First-principles data

HfO2/SiO2 on Si(110), O atom (bonded to 3 Hf at 2.01 to 2.21 Å; 2.9 Å from the defect's centre; 2.9 Å into the amorphous HfO2 from the SiO2/HfO2 interface nearest the channel's upper face) at an O vacancy (charge 0; 3.5 Å into the amorphous HfO2 from the SiO2/HfO2 interface nearest the channel's upper face) in a stack by PBEsol ΔSCF on HSE06 geometries (remark: atoms' shifts narrowly missed their lab check; one small model of the interface; includes this model's interface dipole) => relaxation (final-state) component of the O 1s BE shift with respect to the mean line in the undefected amorphous SiO2 on the channel's upper face -1.39 eV
hydroxylated wurtzite ZnO(0001), with 5.6 bridging OH per nm², surface O atom (bonded to Zn, and to Zr of the adsorbate; 0.6 Å above the adsorbate-free surface's top heavy atom) beside the adsorbed product of the step O-H* + ZrCp(NMe2)3 → O-Zr(C5H5)(NMe2)2* + HNMe2, coverage 0.92 per nm² by r²SCAN ΔSCF on r²SCAN+rVV10 geometries (remark: its lab check passed, but had no case like this; the slab has an unscreened polarization field; the product may have lower forms) => final-state relaxation term in BE(O 1s) − BE(substrate O 1s) 0.05 eV